DFT results

Cu4Al3 [I4/mmm, No. 139], uniaxial [001] strain of +1%, laterally clamped / PBEsol / calculated bandgap energy 0.0 eV [observed: unstrained Cu4Al3 (monoclinic): band gap = 0 eV (metallic, no gap)]
KPdAu3C6N6 [P312] / vdW-DF2 (remark: doubtful: the average over energy may be far from the value at the Fermi level itself, and can even change the other way) / density of electronic states g(E) within roughly 0.4 eV on either side of the Fermi level 0.330 states/eV per atom
PO2 [P2_1/c, No. 14] / r2SCAN+rVV10 / electron effective mass 0.92 m0
Ni3Pd2PtMnFe [Pm, No. 6] / PBEsol / unit-cell edge length a 4.546 Å / unit-cell parameter b 2.663 Å / lattice parameter c 8.556 Å / ρ_calc 11.35 g/cm3 / mean nearest-neighbour distance 2.542 Å / ∠(a, c) of the conventional cell 101.1 °